Calculated properties

[HSE] corundum (aluminium oxide), H on the O site, in the q = +1 charge state: distance from H to Al (the 2 nearest Al) = 1.91 Å, stretching force constant between H and Al (the 2 nearest Al) = -0.1 eV/Å², distance from H to Al (the 3rd to 4th nearest Al) = 2.16 Å, stretching force constant between H and Al (the 3rd to 4th nearest Al) = -1.3 eV/Å²